compound, space group, system, measured, method, remark, computed bandgap energy [eV]
mercurous fluoride, I4/mmm, at 0.5 GPa, -, HSE06+D3, doubtful: two programs disagree under rev-vdW-DF2, 2.40
Sr₃CoC₃P₂N, Pm, -, -, r²SCAN, -, 0.56
guanajuatite (bismuth selenide), -, "+1.5% biaxial strain in the (001) plane, other dimensions held", "unstrained Bi2Se3 (tetradymite, R-3m): band gap = 0.27 eV (298 K)", GW (G0W0 from r2SCAN), "doubtful: the step to a band edge, which was taken from another method's bands, may not hold here", 1.46
silver nickel iodide AgNiI₄, C2, +3% shear strain between [010] and [100], -, r²SCAN, doubtful: the gap is so narrow that the bands may be crossed or inverted, 0.13
Nb₄C₃P, R-3m, -, -, r²SCAN, -, 0.00
molybdenum tribromide, Pm-3m, -, -, HSE06, not the ground state; doubtful: the result may owe much to the strain of another method's geometry, 1.00
hexagonal Sb₂Te, -, -1.5% uniaxial strain along [11-20], -, HSE06+D3(BJ), -, 0.00
cesium uranyl chloride, C2/m, +1.5% biaxial strain in the (010) plane, -, HSE06, -, 4.22
cubic NO2, Im-3, -, -, LDA, -, 2.72
TiMoS₂Te₂, P3m1, on the lattice of ZrMoS2Te2, -, SCAN, -, 0.00
Mg₅Cd intermetallic, Amm2, on the lattice of Mg5In, -, HSEsol, -, 0.00
GeSi₆C₇, Imm2, -, -, GW (G0W0 from PBEsol), -, 2.03
Nb₃Ru₄In intermetallic, R-3m, -1.5% biaxial strain in the (0001) plane, -, r²SCAN, -, 0.00
CuAsN₂, C2, -, -, HSE06, -, 0.00
tantalum vanadium oxide Ta₂VO₆, P4₂/mnm, +3% biaxial strain in the (001) plane, -, r2SCANh, not the ground state, 1.29
AgCu₅Sn₂ intermetallic, Pmm2, -, -, TPSS, -, 0.00
C28H32HgO9, C2, -, -, r2SCAN+D4, -, 2.39
C₆H₆TlIO₂, P-1, on the lattice of C6H6AlIO2, -, r2SCAN+D3(BJ), -, 2.87
Ag2HfWO6, R3, -, -, MGGAC, -, 2.49
Na4AlGaF10, C2/m, -, -, CAM-B3LYP, -, 11.32
Mo₄SSe₆Te, Cm, -, -, rev-vdW-DF2, -, 0.72
In₅AlP₄As₂, P3m1, -, -, HSE06, -, 1.03
FeCu₁₂In₃ intermetallic, P4/mmm, +1.5% uniaxial strain along [100], -, PBEsol, -, 0.00
monoclinic indium germanate, -, -, band gap = 4.43 eV, HSE06, -, 3.83
Co₃PtAl₄ intermetallic, Pmmm, on the lattice of Ru3PtAl4, -, HSE06, -, 0.00
GaB₂As₃, P6₃mc, -, -, HSEsol, -, 0.52
Ba₃SrNi₂Sb₂O₁₂, P-4m2, -, -, HSE06, -, 0.00
Au₃Sc₃S₃Te₂Se, Cm, on the lattice of Au3In3S3Te2Se, -, LDA, -, 0.00
cadmium zinc titanium selenide CdZnTiSe₄, I-4, -, -, PBEsol, -, 1.14
zirconium tritelluride, Cmcm, at 4.5 GPa, "ZrTe3 (monoclinic, P21/m) at ambient pressure: band gap = 0 eV (a metal, no gap)", r2SCAN+D3(BJ), -, 0.00
A15 V3Au, Pm-3n, +2% uniaxial strain along [110], "unstrained V3Au (A15, Pm-3n): band gap = 0 eV (a metal, no gap)", HSE06, -, 0.00
RbCuWO4, I-4, -1.5% biaxial strain in the (001) plane, -, DD-r2SCANH, -, 4.27